Simulation summary

transition-state theory on HSE06-D3(BJ)//r2SCAN+rVV10 predicts that the reaction [C5H7O2]* + HfCl4 → Cl* + [C5H7O2]HfCl3 at a full inhibitor layer of acetylacetone (enol) (bound by Hacac + NH2* → C5H7O2* + NH3; 3.4 per nm²) on amorphous Si3N4, surface groups: 4.3 NH2/nm² + 4.3 NH/nm² (1.16 nm² slab cell, gas phase at 10 Pa) (remark: not checked against measurements; its edge-sharing tetrahedra may be unusually reactive; one patch of a glass that a learned potential made; the slab has a lower form; with estimated vibrations) has a log10 of the rate constant from the adsorbed state in s⁻¹ at 250 °C of -19.3.
transition-state theory on HSE06-D3(BJ)//r2SCAN+rVV10 predicts that the reaction O-[C4H12NSi]* + Hf(MeCp)2Me2 → O-Hf(MeCp)2Me* + [C4H12NSi]Me (Hf(MeCp)2Me2 = dimethylbis(methylcyclopentadienyl)hafnium) at a full inhibitor layer of bis(dimethylamino)dimethylsilane (bound by SiMe2(NMe2)2 + H* → SiC4H12N* + C2H7N; 2.1 per nm²), less one molecule per cell, on OH-terminated amorphous SiO2 (4.1 OH nm⁻²) (1.45 nm² slab cell, gas phase at 10 Pa) (remark: not checked against measurements; a higher saddle may lie on the way; from a constrained structure, not a true saddle; one patch of a glass that a learned potential made; the reference layer relaxed to a lower form; the slab has a lower form; the true top may be higher; with estimated vibrations) has a log10 of the rate constant from the adsorbed state in s⁻¹ at 250 °C of -16.4.
transition-state theory on optB88-vdW//r2SCAN+rVV10 gives the reaction RuCpEt(CO)2 → Ru(C5H5)(CO)2* + Et* (RuCpEt(CO)2 = dicarbonyl(cyclopentadienyl)(ethyl)ruthenium) on bare W(110) (1.13 nm² cell, gas at 10 Pa) (remark: r2SCAN+rVV10 missed its lab check on sticking probabilities; with estimated vibrations) a log10 of the rate constant from the adsorbed state in s⁻¹ at 250 °C of 8.5.
transition-state theory on optB88-vdW//r2SCAN+rVV10 predicts that the reaction [C2H3O2]* + AlMe2(OiPr) → Me* + [C2H3O2]AlMe(OiPr)* (AlMe2(OiPr) = isopropoxodimethylaluminium) at a full inhibitor layer of acetic acid (bound by AcOH + OH* → C2H3O2* + H2O; 5.4 per nm²) on OH-terminated amorphous Al2O3 (7.2 OH nm⁻²) (1.11 nm² slab cell, gas phase at 10 Pa) (remark: not checked against measurements; one patch of a glass that a learned potential made; the reference layer relaxed to a lower form; the slab has a lower form; with estimated vibrations) has a log10 of the rate constant from the adsorbed state in s⁻¹ at 250 °C of -10.3.
transition-state theory on rev-vdW-DF2//r2SCAN+rVV10 gives the reaction Ru(EtCp)2 → Ru(EtCp)* + EtCp* (Ru(EtCp)2 = bis(ethylcyclopentadienyl)ruthenium) at a full inhibitor layer of acetylacetone (enol) (bound by Hacac → C5H7O2* + ½ H2; 2.7 per nm²) on bare Co(0001) (1.47 nm² cell, gas at 10 Pa) (remark: not checked against measurements; from a constrained structure, not a true saddle; with estimated vibrations) a log10 of the rate constant from the adsorbed state in s⁻¹ at 250 °C of -35.1.
transition-state theory on rev-vdW-DF2//r2SCAN+rVV10 predicts that the reaction Hf(NMe2)4 → Hf(NMe2)3* + NMe2* (Hf(NMe2)4 = tetrakis(dimethylamido)hafnium) at a full inhibitor layer of 1-hexyne (bound by BuCCH → C6H9* + ½ H2; 6.1 per nm²), less one molecule per cell, on bare Cu(111) (1.48 nm² cell, gas at 10 Pa) (remark: not checked against measurements; a surface atom is drawn up, over an unknown barrier; from a constrained structure, not a true saddle; its electronic state is in doubt; the inhibitors move aside, over an unknown barrier; with estimated vibrations) has a log10 of the rate constant from the adsorbed state in s⁻¹ at 250 °C of -31.0.
transition-state theory on rev-vdW-DF2//r2SCAN+rVV10 gives the reaction O-H* + HfCpCl3 → O-HfCl3* + CpH (HfCpCl3 = trichloro(cyclopentadienyl)hafnium) at a full inhibitor layer of bis(dimethylamino)dimethylsilane (bound by SiMe2(NMe2)2 + H* → SiC4H12N* + C2H7N; 1.7 per nm²) on OH-terminated amorphous HfO2 (6.7 OH nm⁻²) (1.19 nm² slab cell, gas phase at 10 Pa) (remark: not checked against measurements; one patch of a glass that a learned potential made; with estimated vibrations) a log10 of the rate constant from the adsorbed state in s⁻¹ at 250 °C of -0.4.
transition-state theory on rev-vdW-DF2//r2SCAN+rVV10 predicts that the reaction Hf(NMe2)4 → Hf(NMe2)3* + NMe2* (Hf(NMe2)4 = tetrakis(dimethylamido)hafnium) on OH-terminated amorphous TiO2 (4.1 OH nm⁻²) (1.46 nm² slab cell, gas phase at 10 Pa) (remark: this method missed its lab check on sticking probabilities; one patch of a glass that a learned potential made; with estimated vibrations) has a log10 of the rate constant from the adsorbed state in s⁻¹ at 250 °C of 7.4.
transition-state theory on rev-vdW-DF2//r2SCAN+rVV10 gives the reaction Mo(MeCp)(CO)2(NO) → Mo(CO)2(NO)* + MeCp* (Mo(MeCp)(CO)2(NO) = dicarbonyl(methylcyclopentadienyl)(nitrosyl)molybdenum) on Cu2O(100) surface bearing 5.6 bridging OH groups per nm², representing the native oxide of copper (1.43 nm² slab cell, gas phase at 10 Pa) (remark: this method missed its lab check on sticking probabilities; with estimated vibrations) a log10 of the rate constant from the adsorbed state in s⁻¹ at 250 °C of -5.4.
transition-state theory on rev-vdW-DF2//r2SCAN+rVV10 predicts that the reaction O-H* + MoCl5 → O-MoCl4* + HCl at a full inhibitor layer of butanethiol (bound by BuSH + OH* → C4H9S* + H2O; 4.1 per nm²), less one molecule per cell, on W native oxide, modeled as a-WO3 with 4.1 OH/nm² (1.46 nm² slab cell, gas phase at 10 Pa) (remark: not checked against measurements; from a constrained structure, not a true saddle; one patch of a glass that a learned potential made; the constraint may raise the top; the true top may be higher; with estimated vibrations) has a log10 of the rate constant from the adsorbed state in s⁻¹ at 400 °C of -0.9.
transition-state theory on optB88-vdW//r2SCAN+rVV10 predicts that the reaction [C6H15O3Si]* + Ru(EtCp)(dmpd) → dmpd* + [C6H15O3Si]Ru(EtCp)* (Ru(EtCp)(dmpd) = (2,4-dimethylpentadienyl)(ethylcyclopentadienyl)ruthenium) at a full inhibitor layer of trimethoxy(propyl)silane (bound by Si(nPr)(OMe)3 → SiC6H15O3* + ½ H2; 1.9 per nm²) on bare Ru(0001) (1.57 nm² cell, gas at 10 Pa) (remark: not checked against measurements; from a constrained structure, not a true saddle; with estimated vibrations) has a log10 of the rate constant from the adsorbed state in s⁻¹ at 250 °C of -24.4.
transition-state theory on rev-vdW-DF2//r2SCAN+rVV10 predicts that the reaction HfCp(OMe)3 → Hf(C5H5)(OMe)2* + OMe* (opening one of the surface's Si-Si bonds; HfCp(OMe)3 = (cyclopentadienyl)trimethoxohafnium) on Si(100)-2×1:H, with a single H on every dimer atom (1.18 nm² slab cell, gas phase at 10 Pa) (remark: this method missed its lab check on sticking probabilities; a lower path may exist; with estimated vibrations) has a log10 of the rate constant from the adsorbed state in s⁻¹ at 250 °C of -8.7.
transition-state theory on rev-vdW-DF2//r2SCAN+rVV10 predicts that the reaction Mo(MeCp)(CO)2(NO) → Mo(MeCp)(CO)2* + NO* (Mo(MeCp)(CO)2(NO) = dicarbonyl(methylcyclopentadienyl)(nitrosyl)molybdenum) on clean C54-TiSi2(001) (1.57 nm² slab cell, gas phase at 10 Pa) (remark: this method missed its lab check on sticking probabilities; from a constrained structure, not a true saddle; the adsorbed molecule has a nearly broken bond; the slab has a lower form; with estimated vibrations) has a log10 of the rate constant from the adsorbed state in s⁻¹ at 250 °C of 10.7.
transition-state theory on HSE06-D3(BJ)//r2SCAN+rVV10 gives the reaction O-H* + Ru(tmm)(CO)3 → O-Ru(CO)3(tmm·H)* (Ru(tmm)(CO)3 = tricarbonyl(trimethylenemethane)ruthenium) at a full inhibitor layer of butanethiol (bound by BuSH + OH* → C4H9S* + H2O; 5.2 per nm²), less one molecule per cell, on OH-terminated amorphous InGaZnO4 (6.9 OH nm⁻²) (1.16 nm² slab cell, gas phase at 10 Pa) (remark: not checked against measurements; a higher saddle may lie on the way; from a constrained structure, not a true saddle; one patch of a glass that a learned potential made; the slab has a lower form; with estimated vibrations) a log10 of the rate constant from the adsorbed state in s⁻¹ at 250 °C of -18.3.
transition-state theory on rev-vdW-DF2//r2SCAN+rVV10 gives the reaction Hf(NO3)4 → Hf(NO3)3* + NO3* (with one of the surface's OH pulled off it and onto the Hf) on OH-terminated amorphous Ta2O5 (4.7 OH nm⁻²) (1.27 nm² slab cell, gas phase at 10 Pa) (remark: this method missed its lab check on sticking probabilities; one patch of a glass that a learned potential made; the slab has a lower form; with estimated vibrations) a log10 of the rate constant from the adsorbed state in s⁻¹ at 250 °C of 0.8.
transition-state theory on optB88-vdW//r2SCAN+rVV10 gives the reaction H2 → H* + H* on amorphous MoO3 with an OH density of 4.1 nm⁻², as a model of native Mo oxide (1.46 nm² slab cell, gas phase at 10 Pa) (remark: r2SCAN+rVV10 missed its lab check on barriers; one patch of a glass that a learned potential made; with estimated vibrations) a log10 of the rate constant from the adsorbed state in s⁻¹ at 250 °C of -5.1.
transition-state theory on HSE06-D3(BJ)//r2SCAN+rVV10 predicts that the reaction H2 → H* + H* on w-CoO(0001) with a bridging OH density of 5.7 × 10¹⁴ cm⁻² (Co native oxide model) (1.40 nm² slab cell, gas phase at 10 Pa) (remark: r2SCAN+rVV10 missed its lab check on barriers; with estimated vibrations) has a log10 of the rate constant from the adsorbed state in s⁻¹ at 250 °C of 7.1.